Calculated properties

CoCu5Sn6 in R-3, (11-20) surface, 10.6 Å film by LDA (remark: doubtful) → DOS within ~0.2 eV of EF 0.648 states/eV per atom
orthorhombic KCO2H in Cmcm, (100)-oriented surface, film thickness 11.7 Å by SCAN → IP 7.17 eV
triclinic Ba1 Ga2 Ni3 in P-1, Sr-for-Ba substitution, 1 out of 4 by MS-PBEl (remark: doubtful: it includes the strain energy of another functional's geometry) → substitution energy E_sub 0.00 eV
hexagonal LiO, As-for-O substitution, As doping level: 2.78% by rSCAN → total spin moment ms of the cell 1 μ_B, maximum local spin moment 0.322 μ_B